Calculations on the (001) facet of theta-alumina (22.0 Å film) with r2SCAN yield a conduction band minimum below the vacuum level of 3.14 eV. Experiment gives Al2O3 (phase not stated) an electron affinity of 1.92 eV. Calculations on an ultrathin sheet of InTaS<sub>2</sub>Se<sub>2</sub> [Pm, no. 6] (3 layers) with PBE+D3(BJ) (remark: doubtful: the smearing may have much effect on the result) yield a conduction band minimum below the vacuum level of 5.51 eV. With r2SCAN+rVV10, we obtain for the (11-20) facet of IGZO [R3m, no. 160] (5.0 Å film) a conduction band minimum below the vacuum level of 4.42 eV. With LDA, we obtain for the (001) facet of alpha-cristobalite silica (5.3 Å film) a conduction band minimum below the vacuum level of 4.44 eV. As measured, SiO2 (phase not stated) has an electron affinity of 0.9 eV.